Relaxed structures from a DFT study of interstitial Na in GaAlSb2 (P-4m2)

They can include metastable forms and reference structures, such as a clean host or a free molecule. Learned potentials proposed many of the starting structures, and made any amorphous part.

A periodic cell (Al12Ga12NaSb24, charge +1), relaxed in r2SCAN+rVV10:
49
Lattice="-4.3383 -8.6766 -6.1288 4.3383 -8.6766 6.1288 -8.6766 4.3383 6.1288" pbc="T T T"
Al -6.509 -6.513 -3.091
Al -2.162 -10.943 -2.98
Al -2.157 -6.363 -2.991
Sb -6.411 -4.314 -1.61
Sb -2.175 -13.078 -1.472
Sb -6.508 -8.654 -1.534
Sb -2.163 -8.653 -1.53
Sb -2.152 -4.234 -1.475
Ga -8.542 -4.332 -0.11
Ga -4.343 -8.654 -0.014
Ga -4.33 -4.314 0.026
Sb 0.004 -15.161 1.505
Sb -4.335 -10.82 1.5
Sb -0.001 -10.82 1.491
Sb -8.661 -6.511 1.508
Sb -4.334 -6.493 1.508
Sb -0.012 -6.496 1.504
Na -10.843 -4.318 1.472
Sb -0.005 -2.162 1.523
Sb -8.656 -2.139 1.501
Sb -4.339 -2.139 1.519
Al -6.505 -10.805 3.036
Al -2.165 -10.791 3.03
Al -6.497 -6.478 3.055
Al -2.171 -6.484 3.056
Al -6.499 -2.146 3.065
Al -2.176 -2.142 3.065
Sb -6.498 -12.991 4.544
Sb 2.081 -8.655 4.531
Sb -6.51 -8.652 4.579
Sb -2.181 -8.649 4.588
Sb -6.498 -4.316 4.586
Sb -2.172 -4.317 4.583
Sb -6.503 0.022 4.591
Ga 4.222 -8.667 6.014
Ga -8.652 -8.651 6.122
Ga -4.35 -8.653 6.104
Ga -0.034 -8.655 6.13
Ga -8.658 -4.315 6.107
Ga -4.335 -4.326 6.112
Ga -0.034 -4.32 6.137
Ga -8.641 0.011 6.138
Ga -4.339 0.001 6.11
Sb -4.33 -6.493 7.625
Sb -0.007 -6.49 7.641
Sb -4.331 -2.159 7.627
Al -6.504 -6.487 9.144
Al -6.508 -2.145 9.145
Al -2.174 -6.504 9.174

A periodic cell (Al24Ga24NaSb48, charge +1), relaxed in r2SCAN+rVV10:
97
Lattice="8.6766 0 -12.2576 4.3383 13.0149 -6.1288 8.6766 4.3383 12.2576" pbc="T T T"
Sb 10.847 8.67 -13.784
Sb 10.845 13.014 -13.785
Sb 15.187 13.013 -13.777
Ga 8.677 13.011 -12.261
Ga 13.006 13.013 -12.26
Ga 12.994 8.666 -12.238
Sb 8.668 2.191 -10.738
Sb 8.679 6.513 -10.735
Sb 13.02 6.5 -10.726
Sb 8.682 10.842 -10.744
Sb 13.029 10.843 -10.741
Sb 17.35 15.176 -10.741
Al 10.847 6.533 -9.202
Al 10.855 10.828 -9.217
Al 15.194 10.841 -9.194
Al 15.188 15.179 -9.191
Al 10.851 2.297 -9.107
Sb 6.506 4.339 -7.656
Sb 6.508 8.669 -7.659
Sb 10.854 8.686 -7.651
Sb 15.188 8.677 -7.654
Sb 6.511 13.014 -7.703
Sb 10.937 13.013 -7.706
Sb 15.202 13.009 -7.655
Sb 10.85 4.425 -7.585
Ga 8.799 13.01 -6.218
Ga 8.652 4.344 -6.109
Ga 13.048 4.347 -6.103
Ga 8.677 8.659 -6.145
Ga 13.023 8.68 -6.134
Ga 13.057 13.015 -6.111
Ga 17.36 13.01 -6.127
Sb 4.344 2.167 -4.617
Sb 8.687 2.167 -4.611
Sb 4.339 6.5 -4.608
Sb 8.678 6.511 -4.598
Sb 13.014 6.522 -4.601
Sb 4.328 10.819 -4.602
Sb 8.694 10.82 -4.607
Sb 13.023 10.84 -4.606
Sb 17.353 10.843 -4.608
Na 6.505 13.016 -4.642
Sb 13.025 15.187 -4.603
Sb 17.35 15.178 -4.605
Al 6.513 2.185 -3.086
Al 6.506 6.48 -3.073
Al 10.848 6.507 -3.061
Al 15.189 6.538 -3.081
Al 10.862 10.842 -3.058
Al 15.19 10.848 -3.065
Al 10.863 15.181 -3.056
Al 15.189 15.182 -3.057
Al 19.512 15.181 -3.057
Al 6.512 10.714 -2.977
Sb 15.099 4.337 -1.585
Sb 2.169 4.34 -1.53
Sb 6.513 4.329 -1.521
Sb 10.835 4.335 -1.529
Sb 6.515 8.587 -1.455
Sb 10.853 8.674 -1.522
Sb 15.184 8.685 -1.521
Sb 10.854 13.011 -1.526
Sb 15.187 13.011 -1.524
Ga 17.235 4.333 -0.092
Ga 8.678 4.337 0.002
Ga 12.981 4.337 0.015
Ga 4.337 4.352 -0.015
Ga 8.711 8.664 0.03
Ga 13.017 8.678 0.004
Ga 17.357 8.697 -0.013
Ga 8.692 13.008 -0.003
Ga 13.021 13.009 -0.003
Ga 17.355 13.013 -0.007
Sb 4.357 2.19 1.522
Sb 8.687 6.493 1.538
Sb 13.014 6.509 1.525
Sb 8.685 10.845 1.524
Sb 13.016 10.845 1.521
Sb 13.018 15.18 1.512
Al 10.848 15.153 3.044
Al 15.188 15.161 3.044
Al 6.515 6.509 3.068
Al 10.853 6.503 3.074
Al 15.177 6.506 3.069
Al 10.853 10.839 3.064
Al 15.185 10.841 3.057
Sb 6.516 4.339 4.604
Sb 10.851 4.335 4.607
Sb 10.847 8.674 4.605
Sb 10.847 13.004 4.605
Ga 8.682 4.339 6.125
Ga 8.678 8.681 6.124
Ga 13.015 8.675 6.123
Ga 13.019 12.994 6.117
Sb 8.679 6.511 7.641
Al 10.85 6.526 9.171
Al 10.845 10.846 9.185

A periodic cell (Al12Ga12NaSb24, charge +1), relaxed in r2SCAN+rVV10:
49
Lattice="-4.3383 -8.6766 -6.1288 4.3383 -8.6766 6.1288 -8.6766 4.3383 6.1288" pbc="T T T"
Al -6.408 -6.522 -2.999
Sb -2.164 -13.024 -1.552
Sb -6.517 -8.692 -1.508
Sb -2.175 -8.679 -1.549
Sb -6.513 -4.352 -1.504
Sb -2.179 -4.373 -1.516
Ga -4.33 -8.689 -0.018
Ga -4.34 -4.362 0.003
Ga -8.69 -4.343 0.004
Sb 0.02 -15.195 1.502
Sb -4.371 -10.861 1.484
Sb -0.017 -10.861 1.469
Sb -8.683 -6.511 1.514
Sb -4.371 -6.531 1.502
Sb 0.015 -6.519 1.49
Sb -8.669 -2.171 1.51
Sb -4.36 -2.181 1.492
Sb 0.021 -2.18 1.495
Al -2.189 -10.967 2.972
Al -6.517 -10.854 3.048
Al -2.174 -6.521 2.98
Al -10.837 -2.176 3.047
Al -2.171 -2.083 2.975
Al 2.035 -10.859 3.144
Al -10.845 -6.51 3.059
Al -6.523 -6.514 3.058
Al -6.509 -2.172 3.055
Sb -2.173 -8.789 4.479
Sb -2.187 -4.257 4.491
Sb -6.51 -13 4.602
Sb -6.523 -8.686 4.575
Sb 2.17 -8.662 4.608
Sb -6.525 -4.345 4.58
Sb -6.511 -0.016 4.598
Ga -8.681 -8.703 6.106
Ga -4.377 -8.689 6.123
Ga 0.008 -8.695 6.109
Na -2.198 -6.543 6.125
Ga -8.691 -4.339 6.101
Ga -4.378 -4.323 6.12
Ga 0.015 -4.342 6.098
Ga -8.678 -0.008 6.115
Ga -4.355 0.002 6.13
Ga -8.672 4.328 6.125
Sb -4.344 -2.166 7.641
Sb -4.47 -6.503 7.746
Sb 0.096 -6.517 7.73
Al -2.183 -6.506 9.243
Al -6.512 -2.175 9.178

A periodic cell (Al12Ga12NaSb24, charge +1), relaxed in r2SCAN+rVV10:
49
Lattice="-4.3383 -8.6766 -6.1288 4.3383 -8.6766 6.1288 -8.6766 4.3383 6.1288" pbc="T T T"
Al -2.186 -10.814 -3.074
Al -6.506 -6.496 -3.052
Al -2.176 -6.491 -3.068
Sb -2.185 -13.004 -1.57
Sb -2.147 -4.317 -1.55
Sb -6.541 -8.665 -1.529
Sb -2.188 -8.656 -1.533
Sb -6.535 -4.325 -1.533
Ga -4.335 -4.216 -0.087
Ga -4.367 -8.66 -0.032
Ga -0.027 -8.657 -0.009
Ga -8.692 -4.321 0.004
Ga -0.003 -4.319 0.003
Ga -0.126 -13.011 0.079
Sb -4.354 -10.957 1.429
Sb -4.359 -6.369 1.448
Sb -0.011 -15.2 1.532
Sb -0.003 -10.813 1.523
Sb -8.701 -6.496 1.505
Sb 0.002 -6.494 1.505
Sb -8.688 -2.157 1.517
Sb -0.009 -2.155 1.513
Sb -4.343 -2.159 1.552
Na -4.348 -8.665 3.034
Al -2.151 -6.474 3.048
Al -6.547 -10.86 3.057
Al -2.163 -10.853 3.055
Al -6.564 -6.459 3.061
Al -2.16 -2.15 3.065
Al -6.53 -2.149 3.071
Sb -6.507 -13.009 4.598
Sb 2.194 -8.665 4.584
Sb -6.533 -4.313 4.605
Sb -2.213 -4.324 4.581
Sb -6.523 0.017 4.599
Sb -6.646 -8.662 4.666
Sb -2.057 -8.659 4.671
Ga -0.024 -4.445 6.034
Ga -8.669 -13.011 6.121
Ga -4.351 -8.667 6.141
Ga -4.364 -4.33 6.124
Ga -4.364 0.011 6.125
Ga 0.11 -8.669 6.2
Sb -4.339 -6.492 7.635
Sb -4.354 -2.161 7.629
Sb -0.002 -6.499 7.675
Al -6.5 -6.493 9.18
Al -2.187 -6.498 9.194
Al -6.511 -2.166 9.175

A periodic cell (Al12Ga12NaSb24, charge +1), relaxed in HSE06:
49
Lattice="-4.3383 -8.6766 -6.1288 4.3383 -8.6766 6.1288 -8.6766 4.3383 6.1288" pbc="T T T"
Al -6.51 -6.513 -3.089
Al -2.162 -10.944 -2.979
Al -2.156 -6.363 -2.993
Sb -6.411 -4.313 -1.616
Sb -2.176 -13.08 -1.478
Sb -6.508 -8.656 -1.54
Sb -2.163 -8.652 -1.536
Sb -2.152 -4.236 -1.481
Ga -8.542 -4.332 -0.11
Ga -4.343 -8.654 -0.014
Ga -4.33 -4.313 0.027
Sb 0.002 -15.16 1.511
Sb -4.336 -10.819 1.507
Sb 0.001 -10.819 1.496
Sb -8.663 -6.51 1.515
Sb -4.332 -6.493 1.514
Sb -0.014 -6.495 1.511
Na -10.843 -4.318 1.472
Sb -0.003 -2.162 1.529
Sb -8.654 -2.139 1.507
Sb -4.34 -2.138 1.526
Al -6.505 -10.806 3.037
Al -2.164 -10.792 3.028
Al -6.496 -6.478 3.053
Al -2.171 -6.484 3.058
Al -6.499 -2.147 3.067
Al -2.175 -2.142 3.063
Sb -6.499 -12.993 4.538
Sb 2.082 -8.655 4.524
Sb -6.51 -8.652 4.573
Sb -2.182 -8.652 4.582
Sb -6.499 -4.318 4.58
Sb -2.172 -4.316 4.577
Sb -6.503 0.023 4.584
Ga 4.222 -8.666 6.015
Ga -8.652 -8.65 6.122
Ga -4.351 -8.651 6.104
Ga -0.034 -8.655 6.13
Ga -8.658 -4.314 6.108
Ga -4.335 -4.326 6.112
Ga -0.034 -4.32 6.138
Ga -8.641 0.011 6.138
Ga -4.34 0.002 6.11
Sb -4.331 -6.492 7.632
Sb -0.005 -6.49 7.646
Sb -4.33 -2.159 7.633
Al -6.504 -6.487 9.146
Al -6.507 -2.145 9.143
Al -2.173 -6.504 9.172

A periodic cell (Al12Ga12NaSb24, net moment 1 μB), relaxed in HSE06:
49
Lattice="-4.3383 -8.6766 -6.1288 4.3383 -8.6766 6.1288 -8.6766 4.3383 6.1288" pbc="T T T"
Al -6.51 -6.507 -3.094
Al -2.166 -10.964 -2.984
Al -2.165 -6.343 -2.991
Sb -6.521 -8.658 -1.553
Sb -2.165 -8.65 -1.554
Sb -6.375 -4.312 -1.635
Sb -2.165 -13.078 -1.463
Sb -2.139 -4.237 -1.46
Ga -8.502 -4.324 -0.087
Ga -4.347 -13.003 0.036
Ga -4.351 -8.652 -0.028
Ga -4.309 -4.307 0.048
Sb -0.003 -15.156 1.514
Sb -4.345 -10.806 1.505
Sb -0.002 -10.811 1.495
Sb -8.678 -6.538 1.517
Sb -4.343 -6.505 1.514
Sb -0.019 -6.5 1.51
Na -10.831 -4.319 1.461
Sb -0.009 -2.16 1.527
Sb -8.676 -2.107 1.512
Sb -4.352 -2.12 1.531
Al -6.509 -10.81 3.038
Al -2.166 -10.799 3.022
Al -6.507 -6.489 3.052
Al -2.176 -6.48 3.056
Al -2.177 -2.155 3.062
Al -6.514 -2.138 3.062
Sb -6.478 -13 4.526
Sb 2.07 -8.655 4.5
Sb -6.518 -8.656 4.573
Sb -2.201 -8.654 4.575
Sb -6.482 -4.317 4.562
Sb -2.147 -4.319 4.581
Sb -6.51 0.02 4.589
Ga 4.227 -8.662 6.005
Ga -0.043 -8.659 6.112
Ga -8.644 -8.649 6.146
Ga -4.367 -8.643 6.108
Ga -8.645 -4.313 6.098
Ga -4.312 -4.319 6.121
Ga -4.35 0.001 6.111
Ga -8.627 0.013 6.163
Sb -4.341 -6.499 7.63
Sb -0.015 -6.516 7.648
Sb -4.338 -2.143 7.633
Al -6.508 -6.507 9.15
Al -6.511 -2.127 9.145
Al -2.179 -6.511 9.172

A periodic cell (Al12Ga12NaSb24, charge +1), relaxed in DD-RSH-CAM:
49
Lattice="-4.3383 -8.6766 -6.1288 4.3383 -8.6766 6.1288 -8.6766 4.3383 6.1288" pbc="T T T"
Al -6.51 -6.513 -3.089
Al -2.162 -10.944 -2.979
Al -2.156 -6.363 -2.993
Sb -6.411 -4.313 -1.625
Sb -2.175 -13.08 -1.487
Sb -6.508 -8.656 -1.549
Sb -2.163 -8.652 -1.545
Sb -2.152 -4.236 -1.49
Ga -8.542 -4.332 -0.11
Ga -4.343 -8.654 -0.014
Ga -4.33 -4.313 0.027
Sb 0.002 -15.16 1.52
Sb -4.336 -10.82 1.516
Sb 0.001 -10.819 1.505
Sb -8.663 -6.51 1.523
Sb -4.333 -6.493 1.523
Sb -0.014 -6.495 1.52
Na -10.843 -4.318 1.472
Sb -0.004 -2.162 1.538
Sb -8.654 -2.14 1.515
Sb -4.341 -2.138 1.534
Al -6.505 -10.806 3.037
Al -2.164 -10.792 3.028
Al -6.496 -6.478 3.054
Al -2.171 -6.484 3.057
Al -6.499 -2.147 3.067
Al -2.175 -2.142 3.063
Sb -6.499 -12.993 4.529
Sb 2.082 -8.655 4.516
Sb -6.509 -8.652 4.564
Sb -2.182 -8.652 4.573
Sb -6.498 -4.318 4.572
Sb -2.172 -4.316 4.569
Sb -6.503 0.023 4.576
Ga 4.222 -8.666 6.015
Ga -8.652 -8.651 6.122
Ga -4.351 -8.652 6.104
Ga -0.033 -8.655 6.13
Ga -8.658 -4.314 6.108
Ga -4.335 -4.326 6.112
Ga -0.034 -4.32 6.137
Ga -8.641 0.011 6.138
Ga -4.34 0.001 6.11
Sb -4.331 -6.492 7.641
Sb -4.33 -2.159 7.641
Sb -0.006 -6.49 7.655
Al -6.504 -6.487 9.146
Al -6.507 -2.145 9.143
Al -2.173 -6.504 9.172

A periodic cell (Al12Ga12NaSb24, net moment 1 μB), relaxed in DD-RSH-CAM:
49
Lattice="-4.3383 -8.6766 -6.1288 4.3383 -8.6766 6.1288 -8.6766 4.3383 6.1288" pbc="T T T"
Al -6.51 -6.507 -3.094
Al -2.166 -10.964 -2.984
Al -2.165 -6.343 -2.991
Sb -6.521 -8.658 -1.562
Sb -2.164 -8.65 -1.563
Sb -6.374 -4.312 -1.643
Sb -2.165 -13.078 -1.471
Sb -2.139 -4.237 -1.468
Ga -8.501 -4.324 -0.087
Ga -4.347 -13.004 0.036
Ga -4.351 -8.652 -0.028
Ga -4.309 -4.307 0.048
Sb -0.003 -15.156 1.523
Sb -4.345 -10.806 1.513
Sb -0.003 -10.811 1.504
Sb -8.678 -6.538 1.526
Sb -4.343 -6.505 1.523
Sb -0.019 -6.5 1.519
Na -10.831 -4.319 1.461
Sb -0.009 -2.16 1.536
Sb -8.677 -2.107 1.521
Sb -4.352 -2.121 1.539
Al -6.509 -10.81 3.038
Al -2.166 -10.799 3.022
Al -6.507 -6.489 3.052
Al -2.176 -6.48 3.056
Al -2.177 -2.154 3.063
Al -6.514 -2.138 3.062
Sb -6.478 -13 4.517
Sb 2.07 -8.655 4.491
Sb -6.518 -8.656 4.564
Sb -2.201 -8.654 4.566
Sb -6.482 -4.316 4.553
Sb -2.147 -4.319 4.572
Sb -6.51 0.02 4.58
Ga 4.227 -8.662 6.005
Ga -0.043 -8.659 6.112
Ga -8.643 -8.649 6.146
Ga -4.366 -8.644 6.108
Ga -8.645 -4.313 6.097
Ga -4.312 -4.32 6.121
Ga -4.35 0.001 6.111
Ga -8.627 0.013 6.163
Sb -4.341 -6.499 7.638
Sb -4.338 -2.143 7.642
Sb -0.015 -6.516 7.657
Al -6.508 -6.507 9.149
Al -6.512 -2.127 9.145
Al -2.179 -6.511 9.172
